DFT results

* (100) orthorhombic RhGe surface (space group Pnma, orthorhombic), d_slab = 5.7 Å: PBE (remark: doubtful) density of states within about 0.2 eV of the Fermi energy 0.658 states/eV per atom